Relaxed structures from a DFT study of these cases:
- N on O's site with added F near the interface of amorphous Al2O3 on amorphous InGaZnO4
- N on O's site near the interface of amorphous Al2O3 on amorphous InGaZnO4

They can include metastable forms and reference structures, such as a clean host or a free molecule. Learned potentials proposed many of the starting structures, and made any amorphous part.

A periodic cell (Al52FGa20In20NO157Zn20, charge +5, net moment 1 μB), relaxed in HSE06:
271
Lattice="11 0 0 0 11 0 0 0 25.6374" pbc="T T T"
Ga 8.241 3.564 0.21
O 0.246 9.723 0.167
O 7.501 9.391 0.285
In 2.493 3.814 0.438
Zn 3.481 0.513 0.649
Zn 6.942 0.23 0.677
O 5.623 7.131 0.674
Ga 5.723 5.221 0.896
In 10.854 5.944 0.865
In 9.377 8.911 0.941
O 8.912 5.114 1.003
O 5.878 3.199 1.135
In 3.513 7.359 1.089
O 1.362 7.507 1.103
Zn 10.806 2.617 1.446
O 3.84 5.189 1.442
O 2.982 2.139 1.647
O 0.278 0.728 1.659
O 8.885 2.495 1.671
Zn 1.44 9.472 1.723
O 3.307 9.878 1.74
O 0.766 4.245 1.94
O 9.766 7.283 2.325
O 6.371 0.602 2.535
O 8.893 10.163 2.602
Ga 6.259 2.419 2.697
O 6.348 5.458 2.715
Zn 8.461 5.663 2.816
O 4.123 7.564 3.118
Ga 10.467 10.915 3.092
Zn 4.484 4.733 3.291
Ga 3.107 2.14 3.429
O 0.581 9.418 3.513
Zn 9.157 2.691 3.571
Ga 0.717 4.574 3.733
In 3.836 9.748 3.692
O 4.794 2.83 3.846
Ga 10.829 7.661 3.75
O 1.164 6.341 3.929
In 6.092 7.173 3.911
O 7.329 3.018 4.093
O 9.893 4.46 4.106
In 7.364 10.623 4.075
O 1.868 3.253 4.35
O 10.284 1.242 4.385
O 5.787 9.29 4.413
O 2.916 0.623 4.494
Zn 2.906 6.903 4.511
O 8.082 6.583 4.625
O 3.906 5.311 5.063
Zn 1.058 1.394 5.296
O 2.999 8.703 5.347
O 10.523 7.806 5.54
O 8.681 9.944 5.511
Ga 6.229 2.646 5.577
Zn 1.093 9.101 5.742
O 7.041 0.997 5.871
In 8.837 4.811 5.872
O 5.859 7.006 5.985
In 2.756 4.091 6.28
In 8.462 8.009 6.272
In 9.428 0.689 6.412
Zn 3.467 1.062 6.484
In 4.856 8.687 6.497
O 0.419 10.79 6.493
O 4.623 2.668 6.574
Zn 5.454 5.313 6.63
O 7.016 4.044 6.691
O 9.578 2.861 6.758
O 1.887 2.242 6.85
O 0.954 4.875 6.96
Zn 0.223 6.635 7.082
O 4.634 10.678 7.08
O 9.181 6.265 7.389
O 6.97 8.927 7.549
O 1.126 8.262 7.629
In 6.672 0.052 7.785
O 4.161 4.774 7.953
In 0.385 3.122 8.09
Ga 0.604 10.076 8.247
O 8.548 0.822 8.366
In 8.069 2.953 8.406
O 4.246 8.435 8.487
Ga 4.587 2.811 8.557
O 3.568 1.278 8.927
O 6.257 2.041 8.874
Ga 3.971 10.387 8.913
O 0.207 0.943 8.988
Zn 2.402 7.907 9.016
O 9.998 9.47 8.971
O 9.735 3.889 9.247
O 2.172 10.007 9.332
Zn 9.21 5.822 9.363
In 6.25 8.276 9.433
Ga 3.998 5.455 9.704
O 5.7 10.356 9.69
Zn 1.89 0.98 9.944
O 1.296 3.318 10.04
O 2.434 6.313 10.033
O 7.349 4.739 10.067
O 4.289 3.679 10.214
O 8.07 7.521 10.187
In 9.696 0.178 10.281
Ga 9.833 8.246 10.334
O 5.13 6.747 10.418
O 10.668 6.655 10.443
Zn 6.226 1.151 10.656
F 7.842 0.149 11.139
O 8.034 2.918 11.132
In 10.417 3.244 11.124
Ga 2.803 3.155 11.172
N 7.486 4.092 11.178
O 10.115 9.52 11.614
O 2.443 1.457 11.746
In 1.301 5.978 11.844
O 10.533 1.338 11.888
Ga 4.332 7.624 11.876
O 3.679 9.415 11.949
Zn 7.566 6.839 11.977
O 7.88 4.85 12.243
O 5.318 1.283 12.301
O 2.785 4.486 12.358
O 10.813 4.632 12.493
O 2.783 7.197 12.734
O 5.963 7.739 12.661
Zn 4.94 10.495 12.803
Ga 1.087 1.203 12.956
Ga 2.259 8.981 13.188
Ga 9.899 9.002 13.343
O 8.428 7.89 13.412
O 0.527 8.103 13.598
Ga 5.976 2.107 13.751
Zn 3.929 4.457 13.821
O 1.498 10.633 13.784
O 5.823 3.935 13.858
O 7.798 2.291 13.966
Al 7.746 4.141 14.067
O 0.788 2.518 14.197
Al 0.069 4.177 14.218
Ga 6.811 8.423 14.175
O 6.232 10.182 14.231
O 1.194 5.542 14.404
O 9.54 10.075 14.784
O 9.407 4.033 14.85
O 3.127 9.091 14.914
In 9.091 1.085 15.019
O 7.387 5.662 14.998
Al 0.671 7.101 15.061
O 4.008 5.818 15.281
O 5.252 1.502 15.38
O 5.619 7.624 15.456
O 3.026 3.461 15.605
Al 1.969 10.347 15.562
Al 3.701 7.58 15.677
Al 5.75 5.738 15.804
Al 6.068 10.976 15.809
O 10.127 7.254 15.86
Al 1.26 2.434 16.02
Al 2.25 5.109 15.984
O 2.201 0.962 16.158
O 0.558 4.127 16.248
Al 8.518 6.504 16.155
O 2.015 7.011 16.179
O 8.009 8.311 16.242
Al 9.755 9.019 16.32
O 0.543 9.528 16.282
O 7.698 0.294 16.369
O 10.428 1.857 16.4
Al 4.486 2.802 16.41
Al 9.752 3.575 16.7
O 5.66 4.142 16.702
O 5.429 9.774 16.896
Al 6.416 8.225 17.053
O 7.979 2.8 17.25
O 8.857 5.104 17.223
O 6.694 6.364 17.374
O 4.017 7.673 17.48
Al 7.187 4.333 17.623
O 2.707 10.14 17.578
O 2.494 5.123 17.778
Al 7.8 1.181 17.891
O 4.205 1.945 17.896
O 1.47 2.473 17.992
Al 4.144 9.335 17.993
Al 0.977 9.547 18
Al 2.577 1.011 18.084
Al 2.604 6.82 18.273
O 10.034 9.095 18.296
O 10.261 3.441 18.51
Al 1.109 4.237 18.544
O 1.296 7.969 18.633
O 6.386 0.528 18.705
Al 10.843 1.74 18.695
O 0.822 0.126 18.778
O 9.273 0.791 18.761
O 0.086 5.698 18.809
O 6.706 8.47 18.785
Al 9.415 5.004 19.177
Al 7.165 6.736 19.198
Al 10.652 7.37 19.239
O 7.377 4.729 19.334
O 8.91 6.81 19.287
Al 5.019 1.498 19.47
Al 9.411 10.239 19.587
O 4.507 9.329 19.715
O 3.301 0.817 19.826
O 3.358 6.693 19.91
Al 6.324 9.943 19.868
O 1.846 4.149 20.26
O 0.433 1.802 20.431
O 5.886 2.785 20.435
O 5.877 6.361 20.371
O 7.958 10.159 20.516
Al 0.94 0.085 20.685
Al 4.763 7.713 20.745
Al 6.074 4.591 20.778
O 2.068 9.696 20.847
O 5.507 0.341 20.928
O 9.7 4.66 20.888
Al 2.882 5.401 21.003
O 0.04 7.399 20.965
O 10.433 10.2 20.98
Al 3.72 10.462 20.977
Al 1.281 2.927 21.41
O 6.147 8.762 21.48
O 4.306 4.53 21.656
Al 1.634 8.063 21.71
Al 6.52 1.655 21.776
Al 10.988 5.696 21.763
O 3.552 8.12 22.024
O 1.745 6.174 22.105
Al 7.559 9.572 22.138
O 8.19 2.272 22.177
Al 8.824 4.106 22.341
O 7.138 4.79 22.258
O 0.928 0.35 22.508
O 2.627 2.373 22.498
O 0.349 3.861 22.535
Al 10.572 10.094 22.793
O 3.826 10.871 22.778
Al 4.074 3.302 22.912
O 9.025 8.971 22.935
O 9.711 5.819 23.046
O 7.02 0.073 23.053
O 5.527 2.295 23.131
O 0.747 8.734 23.219
Al 2.393 0.755 23.285
Al 6.552 5.71 23.645
Al 4.119 7.874 23.641
O 5.009 6.412 23.695
Al 9.225 7.354 23.674
Al 5.33 10.81 23.738
Al 8.572 1.507 23.751
O 9.912 0.36 24.127
O 9.266 3.397 24.146
Al 0.05 3.726 24.216
O 7.546 7.103 24.201
O 5.329 9.098 24.242
O 4.016 3.408 24.695
O 2.826 7.994 24.813
O 2.099 0.393 24.946
Al 1.028 8.261 24.93
Al 5.666 2.561 25.004
O 6.651 4.525 24.994
O 7.461 1.872 25.126
O 0.999 4.95 25.053
O 10.248 7.521 25.124
Al 6.49 8.156 25.179
O 5.176 0.735 25.283
O 0.505 2.379 25.254
Al 0.365 0.547 25.404

A periodic cell (Al52FGa20In20NO157Zn20, charge +2, net moment 2 μB), relaxed in HSE06:
271
Lattice="11 0 0 0 11 0 0 0 25.6374" pbc="T T T"
Ga 8.304 3.656 0.296
O 7.56 9.423 0.286
O 0.269 9.895 0.294
In 2.545 3.875 0.46
Zn 6.9 0.191 0.706
Zn 3.529 0.512 0.677
O 5.684 7.155 0.661
Ga 5.764 5.275 0.968
O 8.98 5.26 1.008
In 10.932 6.116 1.074
In 3.549 7.473 1.095
O 1.387 7.673 1.122
In 9.405 9.06 1.097
O 5.889 3.136 1.19
O 3.895 5.253 1.399
O 3.338 9.777 1.581
O 3.092 2.195 1.651
O 9.035 2.61 1.655
Zn 10.941 2.875 1.682
O 0.355 0.948 1.803
Zn 1.462 9.585 1.883
O 0.882 4.492 2.162
O 5.856 0.239 2.445
O 9.682 7.471 2.522
Ga 5.818 2.082 2.637
O 8.792 10.501 2.595
O 6.374 5.424 2.798
Zn 8.503 5.696 2.864
O 4.253 7.626 3.065
Ga 10.37 0.229 3.176
Zn 4.458 4.689 3.261
Ga 2.822 1.994 3.438
In 4.272 9.821 3.445
Zn 8.796 2.765 3.55
O 0.444 9.688 3.565
O 1.173 6.781 3.791
O 4.594 2.762 3.899
Ga 1.243 4.918 3.935
O 7.098 2.052 3.984
In 6.085 7.155 4.047
Ga 10.767 7.929 3.972
O 2.943 0.332 4.105
O 9.362 4.484 4.137
O 1.581 2.971 4.323
In 7.327 10.844 4.27
O 3.108 5.127 4.535
O 5.971 9.231 4.545
O 10.053 1.334 4.631
Zn 2.985 7.113 4.576
O 7.855 6.773 5.04
Zn 1.712 10.165 5.092
O 3.158 8.914 5.216
Ga 5.713 2.393 5.533
Zn 10.889 2.926 5.596
O 8.694 9.992 5.583
O 0.682 4.813 5.797
O 4.933 6.825 5.796
O 10.531 7.977 5.754
In 8.389 4.862 5.935
O 6.258 0.697 5.961
O 6.451 3.993 6.145
In 2.571 3.877 6.202
In 4.846 8.751 6.523
In 9.831 0.318 6.636
O 4.057 2.41 6.597
In 8.589 8.144 6.607
Zn 0.154 6.4 6.723
O 9.274 3.079 6.804
O 0.826 10.541 6.773
Zn 5.304 5.367 6.917
O 1.224 2.382 7.066
Zn 2.649 0.898 7.294
O 9.233 6.152 7.401
O 4.08 10.481 7.476
O 6.777 8.903 7.62
O 1.586 7.311 7.672
In 6.37 0.043 7.936
O 3.664 4.729 7.851
Ga 0.835 8.981 7.89
O 8.463 0.618 8.153
Ga 4.318 2.931 8.438
O 10.062 8.857 8.432
In 8.104 2.667 8.491
O 6.035 2.075 8.616
N 6.364 5.609 8.653
Zn 2.97 6.525 8.768
O 4.44 7.945 8.788
In 0.385 2.92 8.872
O 7.157 4.787 9.118
O 3.016 1.723 9.156
O 1.939 9.683 9.238
Ga 3.752 9.653 9.156
Zn 9.299 5.64 9.292
O 10.916 1.01 9.503
O 9.603 3.736 9.579
In 6.407 8.327 9.725
O 5.332 10.332 9.836
O 1.676 4.011 10.011
Zn 1.592 0.291 10.131
Ga 9.826 8.113 10.115
O 8.141 7.228 10.175
F 7.795 9.917 10.204
O 4.592 3.468 10.276
O 10.735 6.533 10.373
In 9.331 0.247 10.553
O 7.947 1.851 10.611
Zn 5.994 1.953 10.634
O 3.024 6.397 10.761
Ga 2.82 2.799 10.885
Ga 4.319 5.046 11.167
O 10.117 9.451 11.348
In 1.112 5.427 11.525
O 2.058 1.333 11.642
O 5.546 6.273 11.574
In 9.168 3.095 11.721
O 3.287 9.388 11.698
Zn 7.568 6.421 11.94
Ga 4.182 7.647 11.9
Zn 4.981 10.461 11.916
O 5.819 8.681 12.046
O 5.214 1.307 12.233
O 10.94 3.803 12.278
O 3.133 4.128 12.295
O 8.04 4.657 12.416
O 10.049 1.117 12.572
Ga 0.875 1.242 13.021
Ga 9.856 8.903 13.092
O 8.264 7.877 13.172
Ga 2.303 9.155 13.293
O 0.596 8.237 13.382
O 3.307 7.434 13.476
O 0.91 5.568 13.65
Ga 5.991 1.932 13.745
O 7.824 2.245 13.817
Ga 6.657 8.627 13.766
O 5.821 3.782 13.909
O 1.465 10.75 13.909
Zn 3.942 4.234 14.007
Al 0.096 4.056 14.074
Al 7.696 4.118 14.062
O 6.413 10.38 14.147
O 1.019 2.545 14.261
Al 0.722 6.979 14.612
O 9.548 9.965 14.553
In 9.243 1.036 14.782
O 9.446 3.982 14.813
O 7.407 5.612 15.041
O 3.11 9.284 15.081
O 5.744 7.688 15.233
Al 3.66 7.567 15.303
O 4.102 5.745 15.369
O 5.361 1.494 15.463
O 10.208 7.232 15.472
O 3.134 3.459 15.725
Al 1.935 10.455 15.659
Al 5.802 5.798 15.849
O 1.982 6.846 15.784
Al 6.228 10.973 15.771
Al 1.33 2.515 16.049
O 0.708 4.286 16.035
Al 8.664 6.491 15.985
Al 9.855 8.969 15.999
Al 2.412 5.118 16.127
O 7.88 0.326 16.302
O 2.231 1.037 16.294
O 10.488 1.931 16.32
O 8.236 8.24 16.363
O 0.459 9.668 16.391
Al 4.627 2.791 16.474
Al 9.771 3.603 16.641
O 5.738 4.16 16.758
O 5.546 9.775 16.841
Al 6.554 8.257 16.95
O 8.062 2.861 17.225
O 8.931 5.191 17.181
O 3.957 7.689 17.298
O 6.64 6.428 17.387
Al 7.276 4.395 17.606
O 2.722 10.193 17.682
Al 7.917 1.216 17.822
O 2.514 5.223 17.877
Al 4.182 9.328 17.857
O 4.255 1.996 17.968
O 1.509 2.604 18.034
Al 0.974 9.596 18.108
Al 2.611 1.07 18.152
Al 2.741 6.9 18.348
O 10.312 3.531 18.474
O 1.381 7.965 18.591
O 10.212 9.119 18.627
O 6.48 0.595 18.657
Al 10.899 1.833 18.739
Al 1.149 4.325 18.671
O 6.773 8.53 18.73
O 0.88 0.237 18.847
O 9.347 0.868 18.787
O 0.119 5.762 18.916
Al 9.454 5.07 19.227
Al 7.216 6.817 19.166
O 7.469 4.761 19.326
Al 10.699 7.459 19.316
O 8.95 6.847 19.362
Al 5.102 1.538 19.494
O 4.553 9.361 19.639
Al 9.487 10.338 19.68
Al 6.382 9.993 19.8
O 3.331 0.896 19.896
O 3.478 6.742 19.951
O 1.899 4.243 20.357
O 5.967 6.407 20.371
O 0.474 1.936 20.48
O 5.981 2.82 20.474
O 7.991 10.223 20.518
Al 0.989 0.204 20.744
Al 4.853 7.779 20.744
Al 6.166 4.637 20.79
O 5.561 0.369 20.891
O 9.782 4.699 20.949
O 2.076 9.761 20.874
O 0.11 7.481 21.041
Al 3.761 10.485 20.956
Al 2.966 5.485 21.071
O 10.446 10.402 21.111
Al 1.332 3.011 21.506
O 6.206 8.806 21.457
O 4.39 4.584 21.665
Al 6.596 1.665 21.821
Al 0.062 5.778 21.828
Al 1.673 8.169 21.793
O 3.625 8.223 22.024
Al 7.605 9.625 22.133
O 8.264 2.325 22.243
O 1.832 6.275 22.164
O 7.206 4.841 22.3
Al 8.887 4.168 22.39
O 1.009 0.48 22.55
O 2.708 2.46 22.538
O 0.438 3.965 22.649
O 3.87 10.928 22.777
Al 4.164 3.37 22.935
Al 10.621 10.242 22.889
O 7.006 0.102 23.024
O 9.063 9.067 22.991
O 9.794 5.922 23.108
O 5.609 2.369 23.151
Al 2.473 0.848 23.329
O 0.784 8.868 23.3
Al 4.155 7.892 23.649
Al 6.602 5.742 23.697
O 5.05 6.43 23.66
Al 5.361 10.815 23.737
Al 8.688 1.668 23.85
Al 9.286 7.454 23.76
O 10.002 0.507 24.205
O 9.317 3.493 24.2
O 7.593 7.141 24.21
Al 0.091 3.896 24.335
O 5.373 9.111 24.255
O 4.079 3.463 24.711
O 2.842 8.013 24.79
O 2.123 0.533 24.987
Al 5.718 2.588 25.036
Al 1.051 8.397 25.027
O 6.696 4.564 25.079
O 7.511 1.913 25.178
O 1.03 5.1 25.194
O 10.269 7.666 25.23
Al 6.554 8.189 25.199
O 5.203 0.765 25.254
O 0.566 2.562 25.396
Al 0.42 0.724 25.549

A periodic cell (Al52FGa20In20NO157Zn20, charge +2, net moment 2 μB), relaxed in HSE06:
271
Lattice="11 0 0 0 11 0 0 0 25.6374" pbc="T T T"
Ga 8.257 3.655 0.26
O 7.542 9.455 0.269
O 0.216 9.891 0.251
In 2.534 3.915 0.445
Zn 3.496 0.516 0.587
O 5.614 7.188 0.582
Zn 6.83 0.214 0.678
Ga 5.712 5.304 0.931
O 8.979 5.265 0.905
In 10.925 6.115 1.055
In 3.508 7.509 1.081
O 1.355 7.696 1.115
In 9.376 9.057 1.089
O 5.909 3.151 1.185
O 3.866 5.285 1.416
O 2.965 2.173 1.508
O 3.319 9.796 1.511
O 8.967 2.637 1.638
Zn 10.893 2.854 1.646
O 0.296 0.918 1.717
Zn 1.445 9.661 1.837
O 0.808 4.482 2.175
O 5.793 0.288 2.361
O 9.674 7.454 2.477
Ga 5.792 2.096 2.664
O 6.388 5.549 2.7
Zn 8.444 5.686 2.725
O 8.764 10.403 2.713
O 4.228 7.728 3.041
Ga 10.343 0.242 3.126
Ga 2.825 1.984 3.307
Zn 4.498 4.684 3.317
In 4.314 9.917 3.362
Zn 8.772 2.8 3.543
O 0.434 9.695 3.536
O 4.482 2.773 3.752
O 1.163 6.739 3.828
Ga 10.783 7.924 3.904
O 2.892 0.324 4.003
Ga 1.215 4.858 3.958
In 6.045 7.238 3.978
O 7.037 2.041 4.082
O 9.175 4.572 4.128
O 1.611 2.919 4.27
O 9.982 1.477 4.389
O 3.076 5.146 4.545
O 6.011 9.341 4.526
In 7.52 10.863 4.493
Zn 2.974 7.161 4.563
O 7.77 6.919 5.042
Zn 1.672 10.201 5.054
F 5.885 4.548 5.223
O 3.144 8.99 5.216
Zn 0.053 2.564 5.602
O 4.859 6.954 5.714
O 10.521 7.92 5.685
Ga 6.108 2.393 5.756
O 0.634 4.607 5.806
In 8.197 5.036 5.85
O 8.891 10.137 5.901
In 2.716 3.734 6.073
O 6.459 0.619 6.191
In 4.833 8.865 6.448
Zn 0.15 6.293 6.542
In 8.617 8.172 6.533
O 4.417 2.526 6.581
O 7.404 3.36 6.734
Zn 5.077 5.498 6.838
O 1.021 10.426 6.888
O 1.582 2.248 7.018
O 9.927 2.138 7.255
O 9.229 6.153 7.33
In 9.984 0.034 7.417
Zn 2.691 0.692 7.412
O 6.787 8.786 7.549
O 1.522 7.154 7.629
O 4.181 10.437 7.718
O 3.654 4.668 7.844
Ga 1.005 8.852 7.931
In 6.367 10.892 8.145
N 6.476 5.67 8.331
Ga 4.397 2.845 8.437
In 8.143 2.491 8.456
O 10.192 8.941 8.468
O 4.319 7.792 8.608
In 0.385 2.8 8.695
Zn 2.872 6.358 8.714
O 8.359 0.288 8.796
O 6.037 1.916 8.806
O 6.92 4.823 9.089
O 3.105 1.658 9.213
Zn 9.401 5.693 9.184
O 9.558 3.789 9.449
In 6.297 7.787 9.372
Ga 3.836 9.443 9.367
O 2.01 9.558 9.356
O 10.966 0.873 9.509
O 1.568 3.936 9.945
O 5.603 9.835 9.957
Zn 1.688 0.245 10.142
O 8.154 7.281 10.139
Ga 9.833 8.163 10.123
O 4.582 3.505 10.261
O 10.718 6.579 10.376
O 2.903 6.376 10.699
In 9.351 0.408 10.769
O 7.97 2.005 10.77
Zn 6.008 2.099 10.754
Ga 2.783 2.808 10.82
Ga 4.234 5.11 11.059
O 5.513 6.408 11.174
O 9.75 9.472 11.407
In 1.117 5.429 11.498
O 2.051 1.355 11.632
In 9.13 3.463 11.552
O 3.476 9.366 11.65
Zn 7.561 6.665 11.979
Ga 4.334 7.678 11.993
Zn 5.324 10.328 12.006
O 3.114 4.167 12.244
O 5.339 1.196 12.266
O 10.917 3.827 12.274
O 7.949 4.848 12.432
O 5.951 8.529 12.415
O 10.098 1.04 12.686
Ga 0.912 1.264 13.041
Ga 9.87 8.961 13.207
O 0.627 8.308 13.34
Ga 2.384 9.173 13.255
O 8.369 7.838 13.373
O 3.312 7.419 13.453
O 0.861 5.633 13.615
Ga 6.031 1.929 13.779
O 5.794 3.78 13.832
O 7.84 2.319 13.897
O 1.586 10.774 13.867
Zn 3.924 4.23 13.974
Al 0.085 4.112 14.082
Al 7.668 4.171 14.057
Ga 6.8 8.623 14.053
O 1.026 2.602 14.241
O 6.54 10.412 14.242
Al 0.729 7.046 14.593
O 9.574 9.978 14.691
In 9.243 1.046 14.801
O 9.436 4.128 14.813
O 3.19 9.302 15.043
O 7.353 5.631 15.069
O 4.099 5.757 15.348
Al 3.675 7.581 15.313
O 5.724 7.686 15.346
O 5.369 1.51 15.485
O 10.261 7.286 15.532
Al 2.01 10.478 15.627
O 3.133 3.486 15.705
O 1.997 6.882 15.751
Al 6.262 0.015 15.851
Al 5.771 5.821 15.909
Al 8.707 6.492 15.902
Al 1.328 2.557 16.032
O 0.719 4.334 16.007
Al 2.415 5.154 16.109
Al 9.882 8.994 16.185
O 2.23 1.074 16.265
O 10.482 2 16.299
O 8.2 8.218 16.329
O 0.557 9.676 16.341
O 7.909 0.374 16.36
Al 4.616 2.816 16.468
Al 9.748 3.659 16.635
O 5.723 4.174 16.76
O 5.571 9.784 16.874
Al 6.553 8.24 17.008
O 8.055 2.927 17.235
O 8.92 5.251 17.178
O 3.933 7.713 17.307
O 6.586 6.414 17.462
Al 7.259 4.465 17.614
O 2.76 10.239 17.649
Al 7.91 1.292 17.849
O 2.51 5.256 17.86
Al 4.193 9.346 17.861
O 4.237 2.032 17.959
O 1.506 2.638 18.007
Al 1.026 9.638 18.049
Al 2.611 1.108 18.127
Al 2.723 6.927 18.358
O 10.151 9.146 18.412
O 10.313 3.571 18.453
O 6.465 0.64 18.64
Al 1.141 4.358 18.649
O 1.367 8.014 18.581
Al 10.896 1.87 18.707
O 0.874 0.258 18.793
O 9.35 0.911 18.778
O 6.786 8.542 18.758
O 0.113 5.801 18.862
Al 9.452 5.107 19.211
Al 7.215 6.824 19.206
O 7.477 4.798 19.341
Al 10.693 7.484 19.269
O 8.953 6.89 19.366
Al 5.083 1.568 19.482
O 4.549 9.379 19.632
Al 9.472 10.342 19.596
Al 6.371 10.017 19.8
O 3.315 0.917 19.873
O 3.46 6.767 19.953
O 1.872 4.274 20.337
O 0.469 1.952 20.439
O 5.965 2.849 20.445
O 5.95 6.427 20.391
O 7.995 10.248 20.48
Al 0.98 0.216 20.689
Al 6.143 4.656 20.794
Al 4.843 7.801 20.758
O 2.068 9.778 20.822
O 5.55 0.396 20.869
O 9.786 4.722 20.921
Al 3.743 10.502 20.934
O 0.113 7.505 20.99
O 10.458 10.352 21.011
Al 2.948 5.503 21.067
O 6.2 8.843 21.439
Al 1.304 3.033 21.483
O 4.364 4.588 21.642
Al 6.582 1.698 21.793
Al 0.05 5.806 21.809
Al 1.663 8.195 21.765
O 3.605 8.272 22.009
Al 7.604 9.656 22.104
O 8.249 2.346 22.189
O 1.815 6.304 22.151
O 7.192 4.861 22.284
Al 8.875 4.195 22.364
O 0.972 0.49 22.482
O 2.677 2.475 22.513
O 0.423 3.992 22.629
O 3.845 10.956 22.735
Al 10.6 10.242 22.823
Al 4.137 3.381 22.918
O 9.054 9.077 22.944
O 7.001 0.132 22.988
O 5.586 2.388 23.117
O 9.768 5.951 23.067
Al 2.43 0.855 23.279
O 0.765 8.885 23.261
O 5.029 6.466 23.57
Al 4.128 7.923 23.636
Al 6.575 5.772 23.671
Al 9.26 7.47 23.739
Al 5.344 10.853 23.688
Al 8.661 1.682 23.799
O 9.969 0.508 24.13
O 9.283 3.512 24.145
O 7.565 7.174 24.186
O 5.349 9.152 24.22
Al 0.058 3.899 24.314
O 4.067 3.502 24.687
O 2.802 8.018 24.761
O 2.064 0.506 24.918
Al 5.699 2.62 25.02
O 6.647 4.589 25.045
Al 1.015 8.409 25.001
O 7.487 1.933 25.127
O 5.171 0.799 25.195
O 1.015 5.094 25.177
O 10.25 7.666 25.199
Al 6.527 8.232 25.169
O 0.492 2.551 25.35
Al 0.37 0.723 25.485
